Simulation summary

Q: What does LAK on r2SCAN geometries give for the metal atom (of those within 4 Å) whose 1s level changes most at interstitial H (charge +1) in low-density non-crystalline InGaZnO$_{4}$ (mass density 5.24 g/cm³) (remark: such values missed their lab check; a learned potential made the glass; some sites include a lasting rearrangement of the glass)?
A: The zinc-67 quadrupolar coupling magnitude C_Q averaged across 16 sites where the atom is zinc is 32.6 MHz, the ⁶⁷Zn C_Q magnitude (min of 16 Zn sites) is 13.3 MHz, the max abs(C_Q) of ⁶⁷Zn over 16 sites where the atom is Zn is 51.8 MHz, the spread (1 s.d.) in the absolute value of the nuclear quadrupole coupling constant C_Q of ⁶⁷Zn among 16 sites where the atom is zinc is 11.4 MHz and the mean absolute value of C_Q(Zn-67) over the 12 sites bonded to 4 O is 27.0 MHz.

Q: What does LAK on r2SCAN geometries give for the nearest metal to an H on metal at an O vacancy holding two H (charge +2) in amorphous ternary oxide containing indium and zinc in a mole ratio of 1 to 2 (remark: such values missed their lab check; a learned potential made the glass)?
A: The zinc-67 quadrupolar coupling magnitude C_Q averaged across 6 sites where the atom is zinc is 19.7 MHz, the ⁶⁷Zn C_Q magnitude (min of 6 Zn sites) is 10.3 MHz, the max abs(C_Q) of ⁶⁷Zn over 6 sites where the atom is Zn is 30.5 MHz and the spread (1 s.d.) in the absolute value of the nuclear quadrupole coupling constant C_Q of ⁶⁷Zn among 6 sites where the atom is zinc is 7.0 MHz.